r²SCAN gives a neutral missing S atom (next to 2 Sn and 1 Ta) in monoclinic TaSnS4 [#10] (supercell size: 24 atoms) an electronic density of states near the Fermi level (within about 0.4 eV) of 0.257 states/eV per atom.
r²SCAN gives neutral interstitial N in trigonal NiCuAl [#156] (supercell size: 27 atoms) an electronic density of states near the Fermi level (within about 0.4 eV) of 0.543 states/eV per atom.
GGA-PBEsol predicts that Si at the Ge position in tetragonal MgY2Ge2 [#127] (dopant: Si, 25%) has an electronic density of states near the Fermi level (within about 0.4 eV) of 0.325 states/eV per atom.
optB88-vdW predicts that a neutral missing Ge atom (6-fold site) in ZrSi2-type hafnium digermanide (supercell size: 30 atoms) has an electronic density of states near the Fermi level (within about 0.4 eV) of 0.273 states/eV per atom.
GGA-PBE predicts that cubic RbAsO3 [#221] has an electronic density of states near the Fermi level (within about 0.4 eV) of 0.305 states/eV per atom.
PBE+D3 predicts that tetragonal Mg3ZnSe2S2 [#123] (remark: doubtful) has an electronic density of states near the Fermi level (within about 0.4 eV) of 0.045 states/eV per atom.
GGA-PBEsol predicts that the (100) surface of orthorhombic PtPdGe2 [#31] (3.6 Å slab) has an electronic density of states near the Fermi level (within about 0.4 eV) of 0.411 states/eV per atom.
r2SCAN+D3(BJ) gives silver subfluoride (Ag2F) [#164] an electronic density of states near the Fermi level (within about 0.4 eV) of 0.113 states/eV per atom.
r²SCAN predicts that a neutral Sc vacancy in rock-salt ScN [Fm-3m] (32-atom cell) has an electronic density of states near the Fermi level (within about 0.4 eV) of 0.257 states/eV per atom.
AM05 predicts that Cd at the Pb position in rhombohedral Ga4PbSi [#160] (1 out of 4) has an electronic density of states near the Fermi level (within about 0.4 eV) of 0.396 states/eV per atom.
GGA-PBEsol predicts that Nb at the Ta position (site 1 of 2) in orthorhombic HfTa2ZrSi4 [#25] (doped with 12.5% Nb, biaxially strained by +2% in the (001) plane ({10-10} in parent hexagonal indices)) has an electronic density of states near the Fermi level (within about 0.4 eV) of 0.462 states/eV per atom.
GGA-PBE gives cubic Li3Pb [#225] an electronic density of states near the Fermi level (within about 0.4 eV) of 0.331 states/eV per atom.